{"compound": "clean (001) surface of C54-TiSi2", "system": "reaction Si(nPr)(OMe)3 → Si(nPr)(OMe)2* + OMe* (Si(nPr)(OMe)3 = trimethoxy(propyl)silane), 1.57 nm² periodic slab model", "method": "optB88-vdW//r2SCAN+rVV10", "remark": "not checked against measurements; other bonds change too; the slab has a lower form", "ΔE, separated reactants → adsorbed products [eV]": -2.23}
{"compound": "clean TiN(100) surface", "system": "tricarbonyl(trimethylenemethane)ruthenium adsorbed on a full inhibitor layer of pyrrole (bound by pyrrole → C4H4N* + ½ H2; 3.9 per nm²), 1.78 nm² periodic slab model", "method": "r2SCAN+rVV10", "d_min(O_molecule–Ti_surface) [Å]": 2.26, "z(Ru, precursor) − z(top heavy atom, undisturbed layer) [Å]": 0.9, "adsorbate net charge from Bader analysis [e]": -0.05}
{"compound": "amorphous InGaZnO4 of low density (5.53 g/cm³)", "system": "O atom (neighbours Ga at 1.85 Å (which has 4 O), In at 2.08 Å (5 O), In at 2.09 Å (5 O)), defect-free, quenched sample 3", "method": "r2SCAN ΔSCF", "remark": "not checked against measurements; a learned potential made the glass", "core-electron binding energy shift ΔCEBE of O 1s from the O mean in the defect-free film [eV]": 0.02}
{"compound": "L12 Pd3Y", "system": "DFT-r2SCAN optimised crystal structure", "method": "PBEsol + Boltzmann transport with a constant mean free path", "remark": "the same calculation in r2SCAN missed its lab check", "295 K Hall concentration (unsigned, from the mean Hall coefficient) [×10²² cm⁻³]": 2.00, "Hall mobility at 295 K divided by the mean free path in nm [cm²/Vs]": 2.15}
{"compound": "Si(100)-(2×1), with one H on each dimer atom", "system": "band of the antisymmetric C-H stretch of CH2 bonded to C and Si (mixed with the antisymmetric C-H stretch of CH2 bonded to two C; one mode per cell) at the reacting site after the step Si-H* + Si(nPr)Cl3 → Si-Si(nPr)Cl2* + HCl, 1.2 nm² cell", "method": "rev-vdW-DF2", "remark": "the product may have lower forms", "ω_harm [1/cm]": 2964}
{"compound": "wurtzite-type AlN with strontium substituted on 4.17% and hafnium on 4.17% of the cation sites", "system": "zero external stress, random alloy modelled by one Al44Sr2Hf2N48 SQS", "method": "PBEsol", "static dielectric constant in the c-plane, strain-clamped": 8.93, "low-frequency dielectric constant for E ∥ c, clamped cell": 11.51}
{"compound": "amorphous HfO2 with 6.7 OH per nm²", "system": "surface O atom (bonded to H and 2 Hf; 1.3 Å below the surface's top heavy atom; one of 5 alike)", "method": "PBEsol ΔSCF on r2SCAN+rVV10 geometries", "remark": "its lab check passed, but had no case like this; one small patch, and a learned potential made the glass", "O 1s XPS binding energy on the vacuum scale with single-line experimental calibration [eV]": 536.52, "O 1s chemical shift referenced to the substrate's own O 1s line [eV]": 2.01}
{"compound": "N2OSi2", "space_group": "Cmc21", "system": "substitutional Pt impurity at the Si site", "method": "G₀W₀@r2SCAN + r2SCAN relaxation energies", "remark": "spin-orbit coupling matters here, and is left out; less sure for a partly filled d or f shell; a charge may not be stable; the carriers may be the host's own; the host's gap may be too narrow; not converged with the cell's size; not checked against measurements", "trap level E_t − E_v (2+/+) [eV]": 0.38}
{"compound": "monoclinic (P21/c) ZrO2 with Sc on 12.5% of cation sites and F on 6.25% of anion sites", "system": "zero external stress, random alloy modelled by one Zr28Sc4O60F4 SQS", "method": "r2SCAN+rVV10", "calculated density [g cm⁻³]": 5.580, "effective frequency of the polar lattice vibrations [1/cm]": 351}
{"compound": "Al(CH3CH(CH2)CH3)3Cl adsorbed on Al/Sc-terminated Al3Sc(111)", "method": "RPBE//rev-vdW-DF2", "remark": "the same calculation in rev-vdW-DF2 missed its lab check", "ΔE_form (ref. Al(s), CH4(g), HCl(g), H2(g)) [eV]": 8.86}
{"compound": "cubic O3Sc2", "system": "vacant O site, energetically preferred configuration in each charge state", "method": "DD-r2SCAN", "remark": "not checked against measurements", "trap level E_t − E_v (+/0) [eV]": 4.81, "pressure derivative of the (+1/0) level position above the valence-band maximum [meV/GPa]": -3, "d(E_C − E_T)/dp, +1/0 level [meV/GPa]": 11}
{"compound": "Ir(111), with a quarter layer of O in fcc hollows (2×2)", "system": "surface Ir atom (bonded to O and 9 Ir, and to O of the adsorbate; 1.2 Å below the adsorbate-free surface's top heavy atom; one of 4 alike) beside reacted O3 (split into O2 (on Ir) and O (on Ir)), coverage 0.98 per nm²", "method": "PBEsol ΔSCF on r2SCAN+rVV10 geometries", "remark": "other products may be lower", "E_B(Ir 4f7/2) (E_F = 0, calibrated to one experimental line) [eV]": 61.00, "Ir 4f7/2 chemical shift referenced to the substrate's own Ir 4f7/2 line [eV]": 0.19}
{"compound": "hydroxylated monoclinic ZrO2(-111) with 4.5 bridging OH nm⁻²", "system": "MoO2Cl2 adsorbed on a full inhibitor layer of trimethoxy(propyl)silane (bound by Si(nPr)(OMe)3 + H* → SiC5H13O2* + CH4O; 2.3 per nm²), 1.33 nm² periodic slab model", "method": "r2SCAN+rVV10", "d_min(Mo_molecule–H_inhibitor) [Å]": 3.21, "z(Mo, precursor) − z(top heavy atom, undisturbed layer) [Å]": 0.8, "adsorbate net charge from Bader analysis [e]": -0.02}
{"compound": "amorphous phase of In-Ga-Zn-O with 2:2:1 cation stoichiometry", "system": "O atom (bonded to 2 Ga and 1 Zn; 2.91 Å from the defect) at interstitial H (charge +1; as a hydroxyl; nearest metals Ga at 2.3 Å, Ga at 2.5 Å, Zn at 2.6 Å, In at 2.7 Å and Zn at 3.2 Å)", "method": "r2SCAN", "remark": "such values missed their lab check; a learned potential made the glass", "¹⁷O quadrupolar coupling constant C_Q [MHz]": 5.89, "EFG asymmetry parameter η": 0.49}
{"compound": "the reaction SiH3N(CH3)2* → N(CH3)2* + SiH3* on Si-terminated IrSi(011) (axes b < a < c)", "method": "harmonic transition-state theory on r2SCAN+rVV10//rev-vdW-DF2", "remark": "the same calculation in rev-vdW-DF2 missed its lab check on barriers; a pose with a barely broken bond is lower; it probably has a faster way to split; only an estimate, as no saddle converged", "log10 k_f(200 °C) in s⁻¹": 11.2, "log10 k_f(300 °C) in s⁻¹": 11.5, "log10 k_f(400 °C) in s⁻¹": 11.7}
{"compound": "hexagonal La2O3", "space_group": "P-3m1", "system": "substitutional Zn impurity at the La site, q = -1", "method": "r2SCAN", "remark": "such values missed their lab check", "O 1s ΔBE (initial state, defective minus perfect crystal, 3-atom average at 2.0 Å from the defect center) [eV]": 0.04, "O 1s binding energy shift relative to defect-free bulk in the initial-state approximation (single atom 2.1 Å from the defect centre) [eV]": -0.06, "O 1s ΔBE (initial state, defective minus perfect crystal, 3-atom average at 3.5 Å from the defect center) [eV]": -0.39, "O 1s ΔBE (initial state, defective minus perfect crystal, 3-atom average at 4.6 Å from the defect center) [eV]": -0.14}